| crystal | space group | case | theory | remark | surface energy σ [J m-2] |
|---|---|---|---|---|---|
| dinickel silicide(101̄0) surface | P6̄2m, no. 189 | 11.1 Å film | DFT (PBEsol) | - | 2.38 |
| VPt₃(0001) surface | P6₃/mmc, no. 194 | 8.9 Å film | CHGNet 0.3.0 (machine-learned potential) | - | 0.92 |
| BaCaCdAsBi | Cmc21 | (100) surface, 9.1 Å film | DFT (PBEsol) | - | 0.68 |
| KAg₃Te₂(100) surface | C2/m, no. 12 | 15.7 Å film | PBEsol+D3 | doubtful: it includes the strain energy of another functional's geometry | 0.70 |